First-principles data

Calculations on the point defect S(Te)^{0} (site 4 of 4) in Hf4SSe3Te4 (space group Pm) (24-atom supercell) with r2SCAN+D3(BJ) yield an average outward displacement of the defect's nearest neighbors of -0.083 Å and a greatest distance moved by any host atom of 0.093 Å.
Calculations on Ge4C (space group C2/m) with DFT (r2SCAN) yield a speed of sound (shear waves, polycrystal) of 3.639 km s⁻¹ and a Debye temperature derived from elastic moduli of 456.0 K.
Calculations on ZrTi6Sn2Si2 (space group R3m) with DFT (PBEsol) yield a DOS near EF (about ±0.4 eV) of 0.998 states/eV per atom and a ΔH_mix relative to ZrTi6Sn4 (R-3m) and ZrTi6Si4 (R-3m) of 46.14 meV atom⁻¹.
Calculations on the Sr6RhSb2 (10-10) surface (space group P-62m) (15.0-Å-thick slab) with DFT (r2SCAN) yield a surface energy σ of 0.41 J/m^2.
Calculations on the point defect Y(Sc)^{0} in Y3Sc2 (space group R-3m) (35-atom supercell) with HSEsol yield a DOS near EF (about ±0.4 eV) of 1.310 states/eV per atom.
Calculations on the CdZn3Se2Te2 (010) surface (space group Cm) (10.5-Å-thick slab) with hybrid DFT (HSE06) yield a surface energy σ of 0.23 J/m^2.
With HISS, we obtain for AgAuPdSn (space group F-43m) a DOS near EF (about ±0.2 eV) of 0.258 states/eV per atom and an average Fermi velocity of 13.07 10⁵ m/s.
With DFT (r2SCAN), we obtain for the point defect Cu(Ni) (next to 1 Pd and 6 Te) in CoPdNi2Te6 (space group R3) (1 in every 6 substituted) (remark: doubtful: it relaxed to a cell whose proportions differ from the given one's by over 8%) a substitution energy E_sub of 0.48 eV.